Formula, Space group, Case, Functional, Remark, Defect formation energy [eV]
Al3PO7, R3m, "H_i^0 defect, 33-atom supercell, elemental reference states", HSE06 hybrid DFT, doubtful: it includes the strain energy of another functional's geometry, 4.9
Cd3Ga2HfO8, Cm, "Hf_Cd^0 defect (site 3 of 3), 28-atom supercell, elemental reference states", TM, doubtful: it includes the strain energy of another functional's geometry, -4.5
BaMg2As2O8, R-3, "Vac_Ba^0 defect, 52-atom supercell, elemental reference states", WC, doubtful: it includes the strain energy of another functional's geometry, 11.3
Zr3IrCoNiAl3, P3, "Ir_Zr^0 defect, 27-atom supercell, elemental reference states", PET-OMAD-S (machine-learned potential), -, 1.5
In2Ga2S3Se3, R3, "S_Se^0 defect, 40-atom supercell, elemental reference states", HSE06 hybrid DFT, doubtful: it includes the strain energy of another functional's geometry, -0.2
Hf4GaSnN2, P-6m2, "Hf_Ga^0 defect, 32-atom supercell, elemental reference states", r2SCAN meta-GGA, doubtful, 1.5
ordered V3W0.5Mo0.5, Amm2, "Va_V^0 defect (site 2 of 4), 32-atom supercell, elemental reference states", optB88-vdW, doubtful: it includes the strain energy of another functional's geometry, 2.9
In2Ga2AsSb3, Pm, "neutral As interstitial, 32-atom cell, from the pure elements", MACE-MPA-0 (machine-learned potential), -, 1.0
Ca2IrPt3Al4, P-4m2, "Ne_i^0 defect, 30-atom supercell, elemental reference states", OFR2, doubtful: it includes the strain energy of another functional's geometry, 3.2
SrPt4Ge2, P42/mnm, "Vac_Ge^0 defect, 28-atom supercell, elemental reference states", r2SCAN meta-GGA, -, 1.5
Sc4NiIn3, P4/mmm, "Vac_Sc^0 defect (13-fold site), 32-atom supercell, elemental reference states", MACE-MPA-0 (machine-learned potential), -, 1.9
Ta4NbMoC3, P3m1, "Vac_Mo^0 defect, 36-atom supercell, elemental reference states", r2SCAN meta-GGA, -, 3.8